Calculated properties

- Na₂In₂SeS₃ (#8): PET-OMAD-S (machine-learned potential) transverse acoustic velocity v_T in polycrystalline form 2.522 km/s, θ_D from elastic constants 299.8 K
- GaBNP (#156): DFT-PBEsol transverse acoustic velocity v_T in polycrystalline form 5.177 km/s, θ_D from elastic constants 750.2 K
- TiInN2 (P4/mmm): DFT-PBEsol transverse acoustic velocity v_T in polycrystalline form 3.894 km/s, θ_D from elastic constants 579.2 K
- Ta₃NbRu₄Sb₄ (#215): PET-OMAD-S (machine-learned potential) transverse acoustic velocity v_T in polycrystalline form 2.314 km/s, θ_D from elastic constants 289.8 K
- ordered SrTe₀.₇₅Se₀.₂₅ (#221): PET-OMAD-S (machine-learned potential) transverse acoustic velocity v_T in polycrystalline form 2.141 km/s, θ_D from elastic constants 217.6 K
- Hg4TeS3 (P-43m): DFT (LDA) transverse acoustic velocity v_T in polycrystalline form 1.341 km/s, θ_D from elastic constants 151.0 K
- GaAlP2 (P-4m2): DFT-PBEsol transverse acoustic velocity v_T in polycrystalline form 3.893 km/s, θ_D from elastic constants 472.2 K
- PtCu₂ (#71): DFT-PBEsol transverse acoustic velocity v_T in polycrystalline form 2.092 km/s, θ_D from elastic constants 300.5 K
- Hf2Ni2SnGe (P-4m2): PET-OMAD-S (machine-learned potential) transverse acoustic velocity v_T in polycrystalline form 2.623 km/s, θ_D from elastic constants 336.1 K
- Na₈SO₃ (#221): PET-OMAD-S (machine-learned potential) transverse acoustic velocity v_T in polycrystalline form 3.260 km/s, θ_D from elastic constants 425.3 K
- RuOs₃Si₄ (#229): PET-OMAD-S (machine-learned potential) transverse acoustic velocity v_T in polycrystalline form 3.149 km/s, θ_D from elastic constants 450.4 K
- B₂PSb (#160), under biaxial strain of +2% in the (0001) plane: DFT-PBEsol transverse acoustic velocity v_T in polycrystalline form 4.647 km/s, θ_D from elastic constants 614.1 K
- ordered Sn₀.₂₅Si₀.₇₅ (#115): DFT-PBEsol transverse acoustic velocity v_T in polycrystalline form 3.560 km/s, θ_D from elastic constants 412.2 K
- HgMgSeTe (#25): DFT-PBEsol transverse acoustic velocity v_T in polycrystalline form 1.508 km/s, θ_D from elastic constants 161.6 K
- alpha-Zr₂N₂S, under biaxial strain of +1.5% in the (0001) plane: DFT-PBEsol transverse acoustic velocity v_T in polycrystalline form 3.829 km/s, θ_D from elastic constants 520.7 K
- ordered In₀.₅Ga₀.₅P (#156), under uniaxial strain of +1.2% in the [0001] direction: DFT-PBEsol transverse acoustic velocity v_T in polycrystalline form 2.965 km/s, θ_D from elastic constants 346.2 K
- SrGaSnH (#156), under uniaxial strain of +3% in the [0001] direction: DFT-PBEsol transverse acoustic velocity v_T in polycrystalline form 2.433 km/s, θ_D from elastic constants 286.4 K
- TiCuAl (#107): DFT-PBEsol transverse acoustic velocity v_T in polycrystalline form 3.538 km/s, θ_D from elastic constants 486.0 K
- RbK3Cl4 (Pm-3m): DFT-PBEsol transverse acoustic velocity v_T in polycrystalline form 2.049 km/s, θ_D from elastic constants 214.5 K; vs experiment: K0.75Rb0.25Cl (alloy, rock salt, Fm-3m): transverse speed of sound 1.986 km/s (300 K, Hill average from single-crystal constants, resonance), Debye temperature 207.1 K (300 K, from elastic constants, Hill average from single-crystal constants, resonance)
- Ca₃TlCd₂ (#164): PET-OMAD-S (machine-learned potential) transverse acoustic velocity v_T in polycrystalline form 1.953 km/s, θ_D from elastic constants 214.8 K
- ordered Rb₀.₅K₀.₅H (#123): DFT-PBEsol transverse acoustic velocity v_T in polycrystalline form 2.141 km/s, θ_D from elastic constants 243.6 K
- CuAu-ordered Ga₀.₅Al₀.₅N: DFT-PBEsol transverse acoustic velocity v_T in polycrystalline form 4.852 km/s, θ_D from elastic constants 723.6 K
- ordered Mg₀.₅Zn₀.₅O (#166), under biaxial strain of +1.5% in the (0001) plane: DFT-PBEsol transverse acoustic velocity v_T in polycrystalline form 3.868 km/s, θ_D from elastic constants 601.7 K
- ordered Cs₀.₇₅Rb₀.₂₅Br (#221): DFT-PBEsol transverse acoustic velocity v_T in polycrystalline form 1.262 km/s, θ_D from elastic constants 117.9 K
- GaAs, under uniaxial strain of +1.2% in the [110] direction: DFT-PBEsol transverse acoustic velocity v_T in polycrystalline form 2.849 km/s, θ_D from elastic constants 331.5 K; vs experiment: unstrained GaAs (F-43m): transverse speed of sound 3.35 km/s (single crystal, 300 K, piezoelectrically active shear mode), Debye temperature 345 K
- TiS (#129), constrained to the ZrS lattice: GFN1-xTB (tight binding) (remark: doubtful) transverse acoustic velocity v_T in polycrystalline form 2.487 km/s, θ_D from elastic constants 304.3 K
- GaAl3As4 (P-4m2): DFT-PBEsol transverse acoustic velocity v_T in polycrystalline form 3.139 km/s, θ_D from elastic constants 366.1 K
- Mg8Sn3Ge (Pm-3m): DFT-PBEsol transverse acoustic velocity v_T in polycrystalline form 2.872 km/s, θ_D from elastic constants 326.5 K
- LiAgIn₂Te₄ (#82): PET-OMAD-S (machine-learned potential) transverse acoustic velocity v_T in polycrystalline form 1.609 km/s, θ_D from elastic constants 167.6 K
- K₄HF₃ (#221): PET-OMAD-S (machine-learned potential) transverse acoustic velocity v_T in polycrystalline form 2.609 km/s, θ_D from elastic constants 321.9 K
- BeZnSeTe (#156), under biaxial strain of -1.5% in the (0001) plane: DFT-PBEsol transverse acoustic velocity v_T in polycrystalline form 2.537 km/s, θ_D from elastic constants 302.3 K
- Ba₃MgS₄ (#221): DFT-PBE transverse acoustic velocity v_T in polycrystalline form 2.583 km/s, θ_D from elastic constants 273.5 K